Calculations on a Zn atom (neighbours O at 1.92, 1.92 and 2.00 Å; nearest metal Ga at 2.62 Å; 4.79 Å from the defect) at an O vacancy holding one H (charge 0; as H on metal; the missing O was bonded to 2 Ga and 1 Zn; nearest metals Zn at 1.8 Å, Ga at 1.8 Å, Ga at 2.4 Å, Ga at 3.0 Å and Ga at 3.3 Å) in amorphous Ga-Zn oxide (Ga:Zn = 2:1) with HSE06 on r²SCAN geometries (remark: not checked against measurements; a learned potential made the glass; the isotropic part lacks core polarization; this form is never the stable one in HSE06) yield a ⁶⁷Zn Fermi contact coupling constant of 133 MHz, a smallest-magnitude principal value of the ⁶⁷Zn hyperfine tensor of 122 MHz, a principal ⁶⁷Zn hyperfine coupling constant of intermediate magnitude of 123 MHz and a largest-magnitude principal component of the zinc-67 hyperfine interaction of 155 MHz.
With HSE06 on r²SCAN geometries, we obtain for a Zn atom (neighbours O at 1.83, 1.91 and 2.08 Å; nearest metal Ga at 2.68 Å; 2.15 Å from the defect) at an O vacancy (charge +1; the missing O was bonded to 2 Ga and 2 Zn; nearest metals Ga at 1.7 Å, Zn at 2.1 Å, Zn at 2.3 Å, Ga at 2.6 Å and Zn at 3.5 Å) in amorphous InGaZnO4 of low density (5.24 g/cm³) (remark: not checked against measurements; a learned potential made the glass; the structure isn't a minimum in HSE06; the isotropic part lacks core polarization; this form is never the stable one in HSE06) a ⁶⁷Zn Fermi contact coupling constant of 37.9 MHz, a smallest-magnitude principal value of the ⁶⁷Zn hyperfine tensor of 31.8 MHz, a principal ⁶⁷Zn hyperfine coupling constant of intermediate magnitude of 35.0 MHz and a largest-magnitude principal component of the zinc-67 hyperfine interaction of 46.8 MHz.
Calculations on a Zn atom (neighbours O at 1.86, 1.87 and 1.99 Å; nearest metal In at 2.70 Å; 2.47 Å from the defect) at an O vacancy holding one H (charge 0; as H on metal; the missing O was bonded to 1 In, 1 Ga and 2 Zn; nearest metals Ga at 1.8 Å, Zn at 2.3 Å, In at 2.5 Å, Zn at 2.5 Å and Ga at 3.4 Å) in amorphous oxide with a metal composition of In:Ga:Zn = 1:1:2 with r2SCAN meta-GGA (remark: not checked against measurements; a learned potential made the glass; the isotropic part lacks core polarization; this form is never the stable one in HSE06) yield a ⁶⁷Zn Fermi contact coupling constant of 5.9 MHz, a smallest-magnitude principal value of the ⁶⁷Zn hyperfine tensor of -5.3 MHz, a principal ⁶⁷Zn hyperfine coupling constant of intermediate magnitude of 5.7 MHz and a largest-magnitude principal component of the zinc-67 hyperfine interaction of 17.3 MHz.
Calculations on a Zn atom (neighbours O at 1.95, 1.97, 1.98 and 2.10 Å; nearest metal Zn at 2.69 Å; 5.27 Å from the defect) at an O vacancy (charge +1; the missing O was bonded to 4 Zn; nearest metals Zn at 1.8 Å, Zn at 1.9 Å, Zn at 2.4 Å, Zn at 3.0 Å and Zn at 3.1 Å) in amorphous Ga-Zn oxide (Ga:Zn = 1:5) with LAK on r²SCAN geometries (remark: not checked against measurements; a learned potential made the glass; the isotropic part lacks core polarization; this form is never the stable one in HSE06) yield a ⁶⁷Zn Fermi contact coupling constant of 9.5 MHz, a smallest-magnitude principal value of the ⁶⁷Zn hyperfine tensor of 8.9 MHz, a principal ⁶⁷Zn hyperfine coupling constant of intermediate magnitude of 9.1 MHz and a largest-magnitude principal component of the zinc-67 hyperfine interaction of 10.6 MHz.
With HSE06 on r²SCAN geometries, we obtain for a Zn atom (neighbours O at 1.94, 1.97, 2.01 and 2.07 Å; nearest metal Ga at 2.94 Å; 2.45 Å from the defect) at interstitial H (charge 0; as H on metal; nearest metals Zn at 1.7 Å, Zn at 2.4 Å, Ga at 2.6 Å, Zn at 2.9 Å and Ga at 3.0 Å) in Ga-Zn-O in the amorphous phase (Ga:Zn at. ratio 1:1) (remark: a learned potential made the glass; the isotropic part lacks core polarization; this form is never the stable one in HSE06) a ⁶⁷Zn Fermi contact coupling constant of -8.5 MHz, a smallest-magnitude principal value of the ⁶⁷Zn hyperfine tensor of -6.7 MHz, a principal ⁶⁷Zn hyperfine coupling constant of intermediate magnitude of -8.5 MHz and a largest-magnitude principal component of the zinc-67 hyperfine interaction of -10.2 MHz.
With LAK on r²SCAN geometries, we obtain for a Zn atom (neighbours O at 1.94, 1.94 and 1.95 Å; H at 1.72 Å; nearest metal Zn at 3.00 Å; 1.72 Å from the defect) at interstitial H (charge 0; as H on metal; nearest metals Zn at 1.7 Å, Zn at 1.8 Å, Ga at 3.1 Å, Ga at 3.2 Å and Zn at 3.7 Å) in amorphous oxide with a metal composition of In:Ga:Zn = 1:1:4 (remark: a learned potential made the glass; the structure isn't a minimum in HSE06; the isotropic part lacks core polarization; this form is never the stable one in HSE06) a ⁶⁷Zn Fermi contact coupling constant of 6.8 MHz, a smallest-magnitude principal value of the ⁶⁷Zn hyperfine tensor of 0.4 MHz, a principal ⁶⁷Zn hyperfine coupling constant of intermediate magnitude of -7.0 MHz and a largest-magnitude principal component of the zinc-67 hyperfine interaction of 26.9 MHz.
With HSE06 on r²SCAN geometries, we obtain for a Zn atom (neighbours O at 1.85, 1.97 and 1.99 Å; nearest metal Zn at 2.85 Å; 2.02 Å from the defect) at an O vacancy (charge +1; the missing O was bonded to 2 In and 2 Zn; nearest metals In at 1.8 Å, Zn at 2.0 Å, In at 2.6 Å, Zn at 3.0 Å and Zn at 3.0 Å) in In-Zn-O in the amorphous phase (In:Zn at. ratio 1:2) (remark: not checked against measurements; a learned potential made the glass; the isotropic part lacks core polarization; this form is never the stable one in HSE06) a ⁶⁷Zn Fermi contact coupling constant of 96.0 MHz, a smallest-magnitude principal value of the ⁶⁷Zn hyperfine tensor of 88.0 MHz, a principal ⁶⁷Zn hyperfine coupling constant of intermediate magnitude of 89.0 MHz and a largest-magnitude principal component of the zinc-67 hyperfine interaction of 110 MHz.
Calculations on a Zn atom (neighbours O at 1.90, 1.93 and 1.99 Å; H at 1.72 Å; nearest metal Zn at 3.17 Å; 1.72 Å from the defect) at interstitial H (charge 0; as H on metal; nearest metals Zn at 1.7 Å, Zn at 1.8 Å, Ga at 2.9 Å, In at 3.0 Å and Zn at 3.1 Å) in amorphous oxide with a metal composition of In:Ga:Zn = 5:1:6 with r2SCAN meta-GGA (remark: a learned potential made the glass; the structure isn't a minimum in HSE06; the isotropic part lacks core polarization; this form is never the stable one in HSE06) yield a ⁶⁷Zn Fermi contact coupling constant of -33.6 MHz, a smallest-magnitude principal value of the ⁶⁷Zn hyperfine tensor of -19.2 MHz, a principal ⁶⁷Zn hyperfine coupling constant of intermediate magnitude of -35.0 MHz and a largest-magnitude principal component of the zinc-67 hyperfine interaction of -46.6 MHz.
With LAK on r²SCAN geometries, we obtain for a Zn atom (neighbours O at 1.94, 2.02, 2.05 and 2.13 Å; nearest metal Ga at 2.95 Å; 1.86 Å from the defect) at an O vacancy (charge +1; the missing O was bonded to 2 Ga and 1 Zn; nearest metals Ga at 1.6 Å, Zn at 1.9 Å, Ga at 2.5 Å, Ga at 3.0 Å and In at 3.5 Å) in amorphous In-Ga-Zn oxide (In:Ga:Zn = 1:3:2) (remark: not checked against measurements; a learned potential made the glass; it may ionize in a larger cell; the isotropic part lacks core polarization; this form is never the stable one in HSE06) a ⁶⁷Zn Fermi contact coupling constant of 41.6 MHz, a smallest-magnitude principal value of the ⁶⁷Zn hyperfine tensor of 38.5 MHz, a principal ⁶⁷Zn hyperfine coupling constant of intermediate magnitude of 39.4 MHz and a largest-magnitude principal component of the zinc-67 hyperfine interaction of 46.8 MHz.
Calculations on a Zn atom (neighbours O at 1.94, 1.95, 1.98 and 2.18 Å; nearest metal Ga at 2.78 Å; 2.96 Å from the defect) at interstitial H (charge 0; as H on metal; nearest metals Zn at 1.8 Å, Ga at 2.8 Å, Zn at 2.9 Å, Zn at 3.0 Å and Zn at 3.2 Å) in amorphous oxide with a metal composition of In:Ga:Zn = 1:3:6 with LAK on r²SCAN geometries (remark: a learned potential made the glass; the structure isn't a minimum in HSE06; the isotropic part lacks core polarization; this form is never the stable one in HSE06) yield a ⁶⁷Zn Fermi contact coupling constant of -5.4 MHz, a smallest-magnitude principal value of the ⁶⁷Zn hyperfine tensor of -5.3 MHz, a principal ⁶⁷Zn hyperfine coupling constant of intermediate magnitude of -5.4 MHz and a largest-magnitude principal component of the zinc-67 hyperfine interaction of -5.5 MHz.
Calculations on a Zn atom (neighbours O at 1.90, 1.94, 1.95 and 2.03 Å; nearest metal Zn at 2.92 Å; 4.0 Å from the defect) at an O vacancy holding two H (charge +1; as two H on metals; the missing O was bonded to 1 In and 3 Zn; nearest metals In at 1.9 Å, Zn at 2.1 Å, Zn at 2.2 Å, Zn at 2.4 Å and In at 3.3 Å) in In-Zn-O in the amorphous phase (In:Zn at. ratio 1:3) with r2SCAN meta-GGA (remark: a learned potential made the glass; the structure isn't a minimum in HSE06; the isotropic part lacks core polarization; this form is never the stable one in HSE06) yield a ⁶⁷Zn Fermi contact coupling constant of -11.8 MHz, a smallest-magnitude principal value of the ⁶⁷Zn hyperfine tensor of -7.7 MHz, a principal ⁶⁷Zn hyperfine coupling constant of intermediate magnitude of -12.8 MHz and a largest-magnitude principal component of the zinc-67 hyperfine interaction of -15.0 MHz.
With r2SCAN meta-GGA, we obtain for a Zn atom (neighbours O at 1.90, 1.93 and 2.00 Å; nearest metal Zn at 2.94 Å; 2.0 Å from the defect) at an O vacancy (charge +1; the missing O was bonded to 1 Ga and 2 Zn; nearest metals Ga at 1.8 Å, Zn at 2.0 Å, Zn at 2.2 Å, In at 2.9 Å and Ga at 3.4 Å) in amorphous In-Ga-Zn oxide (In:Ga:Zn = 5:1:3) (remark: not checked against measurements; a learned potential made the glass; the isotropic part lacks core polarization; this form is never the stable one in HSE06) a ⁶⁷Zn Fermi contact coupling constant of 106 MHz, a smallest-magnitude principal value of the ⁶⁷Zn hyperfine tensor of 99.0 MHz, a principal ⁶⁷Zn hyperfine coupling constant of intermediate magnitude of 101 MHz and a largest-magnitude principal component of the zinc-67 hyperfine interaction of 119 MHz.
Calculations on a Zn atom (neighbours O at 1.88, 1.90, 1.94 and 2.22 Å; H at 1.85 Å; nearest metal Zn at 2.88 Å; 1.85 Å from the defect) at interstitial H (charge 0; as H on metal; nearest metals Zn at 1.8 Å, Zn at 1.8 Å, In at 3.6 Å, In at 3.6 Å and Zn at 3.6 Å) in In-Zn-O in the amorphous phase (In:Zn at. ratio 1:1) with HSE06 on r²SCAN geometries (remark: a learned potential made the glass; the isotropic part lacks core polarization; this form is never the stable one in HSE06) yield a ⁶⁷Zn Fermi contact coupling constant of -46.0 MHz, a smallest-magnitude principal value of the ⁶⁷Zn hyperfine tensor of -30.6 MHz, a principal ⁶⁷Zn hyperfine coupling constant of intermediate magnitude of -51.2 MHz and a largest-magnitude principal component of the zinc-67 hyperfine interaction of -56.2 MHz.
Calculations on a Zn atom (neighbours O at 1.86, 1.96 and 2.13 Å; nearest metal Zn at 2.51 Å; 2.03 Å from the defect) with the most spin in its sphere at an O vacancy (charge +1; the missing O was bonded to 1 Ga and 3 Zn; nearest metals Zn at 2.0 Å, Zn at 2.1 Å, Zn at 2.3 Å, Zn at 3.0 Å and Ga at 3.0 Å) in Ga-Zn-O in the amorphous phase (Ga:Zn at. ratio 1:2) with HSE06 on r²SCAN geometries (remark: not checked against measurements; a learned potential made the glass; the isotropic part lacks core polarization; this form is never the stable one in HSE06) yield a ⁶⁷Zn Fermi contact coupling constant of 292 MHz, a smallest-magnitude principal value of the ⁶⁷Zn hyperfine tensor of 279 MHz, a principal ⁶⁷Zn hyperfine coupling constant of intermediate magnitude of 282 MHz and a largest-magnitude principal component of the zinc-67 hyperfine interaction of 315 MHz.
Calculations on a Zn atom (neighbours O at 1.86, 1.89 and 1.91 Å; nearest metal Zn at 2.89 Å; 1.98 Å from the defect) at an O vacancy (charge +1; the missing O was bonded to 2 Ga and 2 Zn; nearest metals Ga at 1.8 Å, Zn at 2.0 Å, Zn at 2.2 Å, Ga at 2.3 Å and Ga at 3.2 Å) in Ga-Zn-O in the amorphous phase (Ga:Zn at. ratio 5:1) with r2SCAN meta-GGA (remark: not checked against measurements; a learned potential made the glass; the isotropic part lacks core polarization; this form is never the stable one in HSE06) yield a ⁶⁷Zn Fermi contact coupling constant of 16.3 MHz, a smallest-magnitude principal value of the ⁶⁷Zn hyperfine tensor of 9.8 MHz, a principal ⁶⁷Zn hyperfine coupling constant of intermediate magnitude of 13.0 MHz and a largest-magnitude principal component of the zinc-67 hyperfine interaction of 26.2 MHz.
With r2SCAN meta-GGA, we obtain for a Zn atom (neighbours O at 1.91, 1.95 and 1.96 Å; H at 1.73 Å; nearest metal Zn at 2.97 Å; 1.73 Å from the defect) at interstitial H (charge 0; as H on metal; nearest metals Zn at 1.7 Å, Zn at 1.7 Å, Zn at 2.4 Å, Zn at 2.7 Å and Zn at 2.8 Å) in In-Zn-O in the amorphous phase (In:Zn at. ratio 1:5) (remark: a learned potential made the glass; the isotropic part lacks core polarization; this form is never the stable one in HSE06) a ⁶⁷Zn Fermi contact coupling constant of -29.9 MHz, a smallest-magnitude principal value of the ⁶⁷Zn hyperfine tensor of -16.3 MHz, a principal ⁶⁷Zn hyperfine coupling constant of intermediate magnitude of -30.6 MHz and a largest-magnitude principal component of the zinc-67 hyperfine interaction of -42.7 MHz.
With r2SCAN meta-GGA, we obtain for a Zn atom (neighbours O at 1.98, 1.99, 2.00, 2.23 and 2.34 Å; nearest metal Zn at 2.94 Å; 4.29 Å from the defect) at interstitial H (charge 0; as H on metal; nearest metals Zn at 1.7 Å, Ga at 2.3 Å, Ga at 2.6 Å, Ga at 2.9 Å and Ga at 3.0 Å) in amorphous oxide with a metal composition of In:Ga:Zn = 1:2:1 (remark: a learned potential made the glass; the isotropic part lacks core polarization; this form is never the stable one in HSE06) a ⁶⁷Zn Fermi contact coupling constant of 6.8 MHz, a smallest-magnitude principal value of the ⁶⁷Zn hyperfine tensor of 5.5 MHz, a principal ⁶⁷Zn hyperfine coupling constant of intermediate magnitude of 6.4 MHz and a largest-magnitude principal component of the zinc-67 hyperfine interaction of 8.7 MHz.